B2 TmCd; revTPSS; isotropic shear modulus: 32.4 GPa; isotropic Young's modulus: 83.9 GPa; isotropic Poisson's ratio: 0.296; elastic constant C11: 88.8 GPa; elastic constant C12: 58.6 GPa; elastic constant C13: 58.6 GPa
Bi₄Ge₃O₁₂ (space group I-43d, #220); vdW-DF-cx; isotropic shear modulus: 43.8 GPa; isotropic Young's modulus: 105 GPa; isotropic Poisson's ratio: 0.198; elastic constant C11: 120 GPa; elastic constant C12: 26.8 GPa; elastic constant C13: 26.8 GPa [observed: C11 115.8 GPa (single crystal, 298 K), C12 27 GPa (single crystal, 298 K)]